CaGe4O9 (C2); BLYP+D3(BJ); formation energy: -1.97 eV/atom
Y2Se3 (R-3c); DFT (LDA) (remark: doubtful: it includes the strain energy of another functional's geometry); formation energy: -1.87 eV/atom